DFT results

At the PBEsol level, Pd<sub>2</sub>LaGe<sub>2</sub> in I4/mmm shows a density ρ of 8.715 g/cm3, a mean distance to the closest neighbouring atom of 2.665 Å, a cell length a of 4.337 Å, a c lattice constant of 10.07 Å and an avg. NN distance at the Pd site (4 neighbors) of 2.514 Å. In experiments on it, a = 4.338, c = 10.063 Å (CeAl2Ga2 type).
According to WC, hafnium disilicide (HfSi<sub>2</sub>) in P6/mmm (remark: doubtful: it includes the strain energy of another functional's geometry) has an energy per atom referenced to the Fddd structure of 373.8 meV per atom.
At the MACE-MPA-0 (machine-learned potential) level, Ge<sub>3</sub>SiO<sub>8</sub> in Cmmm shows an average volume per atom of 9.3 Å^3/atom.
According to PET-OMat-S (machine-learned potential), TiBi2AlO6 in R3 (+1.5% shear strain between [11-20] and [0001]) has a strain energy of 0.390 meV per atom and a shear stress τ of 0.676 GPa.
According to PBEsol, kotoite-type Mg<sub>3</sub>B<sub>2</sub>O<sub>6</sub> (biaxially strained by -4.5% in the (010) plane, cell otherwise fixed) has a mean distance to the closest neighbouring atom of 1.539 Å, a minimum distance from B to its nearest neighbors of 1.361 Å and a longest B–neighbour distance in the first coordination sphere of 1.382 Å.
According to r2SCAN+rVV10, a 2D sheet of VSeTe (remark: doubtful) has a hole eff. mass (directional harmonic avg.) of 0.827 mₑ.
According to LDA, Mn<sub>9</sub>PtFe<sub>2</sub> in P4/mmm (-3% strain applied along the [100] axis) has an average volume per atom of 10.3 Å^3/atom.
According to revPBE, Al<sub>2</sub>PSb in R3m ((0001) plane strained biaxially by +1.6%) has a computed minimum direct energy gap of 0.429 eV.